Compound, Symmetry, Theory, Optical reflectivity R at 450 nm [%], Optical reflectivity R at 550 nm [%], Optical reflectivity R at 633 nm [%], Optical reflectivity R at 650 nm [%]
Ir3Te2Se4, C2/m, DFT (r2SCAN), 47, 42, 42, 43